| Compound | Symmetry | System | Method | Remark | Result |
|---|---|---|---|---|---|
| CH3NH adsorbed on Al-terminated NiAl(100) | - | - | rev-vdW-DF2 | - | net Bader charge of the adsorbate -0.90 e; adsorbate-induced work function change, one adsorbate per 1.0 nm² -0.44 eV; highest-frequency harmonic mode of the adsorbate 3236 cm^-1 |
| β-Si3N4(0001) surface with 6.0 NH2 and 6.0 NH groups per nm² | - | C atom (in a molecule with no bond to the surface; bonded to 2 H, N and C; one of 4 alike) of intact adsorbed Zr(NEtMe)4, adsorption density 0.67 nm⁻² | r2SCAN on r2SCAN+rVV10 geometries | - | net Bader charge of the carbon atom in the ground state 0.38 e; Bader charge on core-ionised C, counting the hole's positive charge -0.74 e; gain in QTAIM electron population of the adsorbate due to the core hole (exaggerates the charge transfer) 0.05; spread of the C 1s initial-state shifts across like atoms (highest minus lowest) 0.16 eV |
| clean GaN(10-10) surface | - | ordered monolayer of the thiol C12H23F3S (R-SH → RS* + H*, R = 12,12,12-trifluorododecyl, H* on a surface anion), molecules packed at 2.43 per nm², 2 to a cell | rev-vdW-DF2 | not checked against measurements | average reaction energy per adsorbate (uncoated surface and gas as reference, negative = favourable) -3.61 eV; area-normalised energy of reaction between the uncoated substrate and the vapour (negative when exothermic) -8.8 eV/nm² |
| amorphous oxide with a metal composition of In:Ga:Zn = 1:2:1 | - | O atom (bonded to 1 In and 2 Ga; 2.96 Å from the defect) at an O vacancy holding one H (charge +1; as H on metal; the missing O was bonded to 1 In and 2 Ga; nearest metals Ga at 1.7 Å, In at 2.7 Å, Ga at 2.9 Å, Ga at 3.0 Å and Zn at 3.1 Å) | r2SCAN | such values missed their lab check; a learned potential made the glass | C_Q (e²qQ/h) of ¹⁷O 5.75 MHz; asymmetry ηQ of the quadrupole coupling tensor 0.41 |
| cubic Y2O3 | - | defect pair of interstitial H and Hf incorporated on the Y sublattice, charge +1, spin 1/2, on the Y site with 6 O at a mean 2.28 Å, about C1 symmetry, nucleus: Y with 6 O at 2.26 to 2.33 Å and 1 H at 2.41 Å, 2.41 Å from the atom with the most spin | r2SCAN on HSE06 geometries | this charge is never the stable one | spin density integrated over the atom's Voronoi cell -0.005 electrons |
| CHC(C)CHCHC* dissociation into CHCCHCHC* and C* on the Al-terminated Ni2Al3(10-11) surface | - | - | r2SCAN+rVV10//rev-vdW-DF2 | the same calculation in rev-vdW-DF2 missed its lab check | forward activation barrier from the adsorbed reactant 1.06 eV |
| thermal ALD of Cu on Cu(111) from Cu(hfac)2, then (CH3)3CNH2 | - | doses: 10 Pa for 2 s then 100 Pa for 10 s, with 5 s purges, hfac: hexafluoroacetylacetonate | a mean-field microkinetic model on r2SCAN+rVV10//rev-vdW-DF2 (worse than guessing on published processes) | this model missed its lab check; the precursor already loosens a ligand as it lands; the model has no sink for the precursor's carbon, so any that stays limits growth; no growth of Cu, with solid C favoured; that may be false, as this functional puts deposition too far uphill | net Cu deposition per ALD cycle at 200 °C 0.00 atoms/nm²; net Cu deposition per ALD cycle at 300 °C 0.00 atoms/nm²; net Cu deposition per ALD cycle at 400 °C 0.00 atoms/nm² |
| TiAl | P4/mmm | free-standing (110) slab, 1.83 nm thick,, hkl of the four-atom cell, 13 atomic planes, Al/Al terminations, at 300 K, transport direction [1-10] | RPBE on rescaled r2SCAN geometries | not checked against measurements; functionals differ widely on its moments | ballistic Landauer conductance per width 16.3 G₀/nm; area-specific ballistic conductance G_bal/A 0.685 ×10¹⁵ S/m²; Sharvin conductance per unit area relative to the bulk value 0.813; (σ/τ)/(σ/τ)_bulk at equal constant τ 0.712 |
| Ru | Fm-3m | relaxed [111] tensile loading at a fixed hydrostatic pressure of −2 GPa, stress and strain measured from equilibrium at that pressure | r2SCAN | past the first instability in r2SCAN | transverse strain along [1-10] at 5% tensile strain -0.8 %; transverse strain along [1-10] at 7.5% tensile strain -1.1 %; transverse strain along [1-10] at 10% tensile strain -1.4 %; transverse strain along [1-10] at 12.5% tensile strain -1.7 %; transverse strain along [1-10] at 15% tensile strain -2.0 %; transverse strain along [1-10] at 17.5% tensile strain -2.3 % |
| the bcc Mo(110) / 7 atomic planes of N-terminated rock-salt TaN(111) / bcc Mo(110) junction | - | listed from the bottom up, matched at 6:5:6 surface cells, strained by up to 0.9%, each crystal's close-packed rows turned from the last one's by 19° then 19° | PBEsol | the same calculation in r2SCAN missed its lab check; an idealized interface | work of adhesion Wad between the bottom Mo layer and the TaN 3.02 J/m² |
| MoF4(ads) → MoF3(ads) + F(ads) on Mo3Si(110) (Si termination, Si precoverage 17.7 nm⁻²) | - | simulation cell of 1.35 nm² in the surface plane | rev-vdW-DF2 | this method puts whole depositions too far uphill; the surface itself rearranges; an adsorbed state may be short-lived; the search may have missed a lower arrangement of the layer | ΔE_rxn (species adsorbed separately) -1.45 eV |
| partially F-substituted Ge(111):H (one H per top Ge atom, 4.8 H nm⁻² exchanged for F) | - | lateral cell area of 1.25 nm² | r2SCAN+rVV10 | - | ⟨q_Bader⟩, added F, CN_Ge = 1 -0.70 e; average F–Ge bond length of added F bonded to 1 Ge 1.748 Å |